Calculated properties

In experiments on unstrained GaN (zincblende, F-43m), the static permittivity is 9.4 (300 K). We ran GGA-PBE on zinc-blende gallium nitride [#216] (+1.5% [001] uniaxial strain) and found that its static dielectric constant is 11.1.
When NbSnTe4 [#156] is calculated with rVV10, the volume is 31.4 Å³ per atom.
We ran LDA on HfTiSi3Ge [#8] and found that its density of states within about 0.4 eV of the Fermi level is 0.320 states/eV per atom.
When Cs2Fe2O3 [#199] is calculated with PBE+U, the net magnetic moment is 0.00 μB per atom.